Mg4Rh2PtAu [R-3m], (10-10) surface, 3.8 Å film
functional: HSE06 hybrid DFT
remark: doubtful: it includes the strain energy of another functional's geometry
surface energy per unit area: 1.61 J m-2

Ti₃SiO₈ [#8], Hf at the Ti position (5-fold site), 1 in 9
functional: HSE06 hybrid DFT
cell length a: 11.93 Å
b: 3.672 Å
c-axis lattice parameter: 6.460 Å
⟨d⟩ from the doped site to its 5 NNs: 2.003 Å
relative change in mean atomic volume: 2.333 %

Ti₂Te [#139], Pb at the Ti position, 1 in 18
functional: DFT (PBEsol)
substitution energy: 2.11 eV

(110)-oriented Ti₂TaFe surface [#123], 8.4 Å film
functional: r2SCAN meta-GGA
surface energy per unit area: 2.36 J m-2

MgPb3SnS5 [R3m], (11-20) surface, 8.1 Å film
functional: SCAN
remark: doubtful: it includes the strain energy of another functional's geometry
surface energy per unit area: 0.26 J m-2

ScHf2Rh4Zn [R-3m], (10-10) surface, 3.9 Å film
functional: r2SCAN meta-GGA
N(E) within ~0.2 eV of EF: 0.571 states/eV per atom

BaZrP₂ [#166], neutral Ba monovacancy, 28-atom cell
functional: DFT-LDA
N(E) within ~0.4 eV of EF: 0.373 states/eV per atom

Sr3IrN3 [P63/m], (0001) surface, 10.5 Å film
functional: HSE06 hybrid DFT
calculated Eg: 0.00 eV

Cr4InAlC2 [P-6m2], (11-20) surface, 5.7 Å film
functional: r2SCAN meta-GGA
remark: doubtful
WF: 4.36 eV

Zr2TaSe6 [P-1], Br substituting for Se (next to 2 Ta and 1 Zr), 1 in 24
functional: r2SCAN meta-GGA
N(E) within ~0.4 eV of EF: 0.303 states/eV per atom

ZrRhCuSi₂ [#119], neutral Zr-on-Rh antisite, 25-atom cell
functional: rMS-RPBEl
N(E) within ~0.4 eV of EF: 0.454 states/eV per atom

Co2PdNi [P-6m2]
functional: SevenNet-0 (machine-learned potential)
E_form: 0.09 eV atom⁻¹

ordered Mg₀.₅Zn₀.₅Se₀.₇₅Te₀.₂₅ [#8]
functional: AM05
calculated largest energy gap near the Fermi level: 1.492 eV
calculated HOMO-LUMO energy gap ΔEHL: 1.492 eV

InAlPAs [Cm], (010) surface, 4.1 Å film
functional: DFT (PBEsol)
surface energy per unit area: 0.60 J m-2

(001)-oriented KAu₃Sn₃ surface [#59], 9.3 Å film
functional: r²SCAN+SOC
N(E) within ~0.2 eV of EF: 0.396 states/eV per atom

TaNb4Ga3 [I4/mcm]
functional: GAM
remark: doubtful: it includes the strain energy of another functional's geometry
E_form: -0.45 eV atom⁻¹